According to r2SCAN+rVV10, MgO(100)/CaS(100) has a work of separation of 0.422 J m⁻², a shortest nearest-neighbour distance across the interface of 2.94 Å and a dipole potential step across the interface of -0.496 eV.
At the r2SCAN+rVV10 with HSE06 band edges level, a bilayer with SnSe2 on top of GaSe (remark: this method failed a lab check: barrier for holes) shows a valence band offset Ev(bottom layer) − Ev(top layer) of 0.141 eV.
At the r2SCAN meta-GGA level, ZnCr4AsS4 (P3m1) shows a crystal density of 4.64 g/cm^3, an energy relative to competing phases of 100 meV atom⁻¹, an atomization energy per atom of 3.73 eV/atom and a density of states at the Fermi level of 0.35 per eV per atom.
At the r2SCAN+rVV10 with HSE06 band edges level, Pm-3m LuPd(100) on Fm-3m NaF(100) (remark: this method failed a lab check: a barrier's change between two metals on one substrate) shows an n-type SBH of 3.67 eV and a p-type SBH of 5.17 eV.
At the r2SCAN+rVV10 level, AuSn(10-11)/SnO2(110) (remark: this method failed a lab check: work of separation) shows a work of separation of 1.36 J m⁻².
At the r2SCAN+rVV10 with HSE06 band edges level, GeS(100) with a BeO(10-10) overlayer shows a valence band offset Ev(film) − Ev(substrate) of -3.88 eV and a conduction band offset Ec(film) − Ec(substrate) of 4.03 eV.
According to r2SCAN meta-GGA, Co3Si5Sb (#164) has a crystal density of 5.66 g/cm^3, an energy relative to competing phases of 88 meV atom⁻¹, an atomization energy per atom of 4.74 eV/atom and a density of states at the Fermi level of 0.38 per eV per atom.
At the r2SCAN+rVV10 with HSE06 band edges level, LiI(100) with a GaSb(110) overlayer, lattice match 2 shows a valence band offset Ev(film) − Ev(substrate) of 2.20 eV and a conduction band offset Ec(film) − Ec(substrate) of -2.14 eV.
According to r2SCAN+rVV10 with HSE06 band edges, the Ti2N(210)/cubic ZnS(110) interface (remark: this method failed a lab check: a barrier's change between two metals on one substrate) has an n-type SBH of 1.42 eV and a p-type SBH of 1.98 eV.
At the r2SCAN meta-GGA level, AlLa deposited on amorphous HfSiO4 (remark: a learned potential made the glass) shows a work function of the metal surface exposed by separating the interface of 2.51 eV and a work of separation W_sep without relaxation of 2.04 J m⁻².
At the GGA-PBEsol level, the Y3CoNi2Al3 (21-30) surface (#189) (no spin) shows a specific surface energy of 1.63 J m⁻².
According to r2SCAN+rVV10 with HSE06 band edges, the Ru(10-10)/CaAl4O7(100) interface (remark: this method failed a lab check: a barrier's change between two metals on one substrate) has an n-type SBH of 2.05 eV and a p-type SBH of 3.83 eV.